DFT results

According to r2SCAN, tetragonal MgNbCo₂ (P4/mmm, No. 123) has a net magnetic moment of 0.00 μB/atom. At the r2SCAN+rVV10 level, tetragonal GdAgSe₂ (I4₁md, No. 109) shows a band centre from the valence band top (filled shells, Se 4p) of -3.21 eV. At the r2SCAN level, trigonal V₆C₂N (P-31m, No. 162) shows a plasma frequency of 3.26 eV, a rms Fermi velocity of 3.05 ×10⁵ m/s, a resistivity times mean free path of 14.9 ×10⁻¹⁶ Ω m², a lowest plasma frequency of 2.86 eV, a highest plasma frequency of 3.93 eV and a resistivity times mean free path along best axis of 10.5 ×10⁻¹⁶ Ω m². According to r2SCAN, orthorhombic Sr₂Ag₃ (Immm, No. 71) has a mean Bader charge (Sr) of 1.31 e and a mean Bader charge (Ag) of -0.87 e.